First-principles data

ordered Ta$_{0.5}$Nb$_{0.5}$SeTe (P$\bar{6}$m2, hexagonal) was studied in DFT-r2SCAN (remark: doubtful: it includes the strain energy of another functional's geometry), where its formation energy per atom equals -0.63 eV per atom.
CrSb$_2$F$_{12}$ (P$\bar{1}$, triclinic) was studied in rev-vdW-DF2, where its formation energy per atom equals -2.32 eV per atom.
VWO5 (Cc) was studied in vdW-DF, where its formation energy per atom equals -2.42 eV per atom.
Within DFT (LDA), zinc tin oxide (ZnSnO$_2$) (P4mm, tetragonal) is found to have a formation energy per atom of -1.25 eV per atom.
Within DFT-PBEsol, ordered Sn$_{0.2}$Si$_{0.8}$C (R3m, rhombohedral) is found to have a formation energy per atom of 0.04 eV per atom.
Within DFT-r2SCAN, ordered Mg$_{0.25}$Hg$_{0.75}$Te (Pm, monoclinic) is found to have a formation energy per atom of -0.40 eV per atom.
platinum telluride (PtTe) (P4$_2$/mmc, tetragonal) was studied in MACE-MPA-0 (machine-learned potential), where its formation energy per atom equals -0.31 eV per atom.
TiSiC2 (P63mc) was studied in DFT-PBEsol (remark: doubtful: it includes the strain energy of another functional's geometry), where its formation energy per atom equals -0.07 eV per atom.